With r2SCAN+D3(BJ)-ATM, we obtain for sulfur-site chlorine (Cl_S) in cesium gold sulfide (CsAu3S2) (P-3m1) (site fraction 1/12) a cell spin magnetic moment of 1 Bohr magnetons and a largest atomic spin magnetic moment of 0.165 Bohr magnetons.
With hybrid DFT (HSE06), we obtain for a slab model of the (110) surface of Ta-Mn compound TaMn (~13 Å thick) a DOS near EF (about ±0.2 eV) of 0.366 states/eV per atom.
Calculations on the (110) surface plane of Zr-Ru-Zn compound Zr2RuZn (P4/mmm) (9.2 Å thick) with r2SCAN+D3(BJ)-ATM yield a calculated Eg of 0.00 eV.
With hybrid DFT (HSE06), we obtain for the Au-Al compound Au3Al (Fmmm) a calculated Eg of 0.00 eV.
Calculations on Y2NBi (P4/nmm) with HSEsol yield a DOS near EF (about ±0.2 eV) of 0.043 states/eV per atom.
With DFT (PBEsol), we obtain for Zn3CoTe4O12 (P-1) a bulk modulus K of 108 GPa.
Calculations on the Ru-Ir-Ni compound RuIr6Ni (P4/mmm) with DFT (PBEsol) yield a DOS near EF (about ±0.4 eV) of 1.036 states/eV per atom.
With hybrid DFT (HSE06), we obtain for the Mg-Zr-Pt compound MgZr2Pt2 (P4/mbm) a DOS near EF (about ±0.4 eV) of 0.536 states/eV per atom.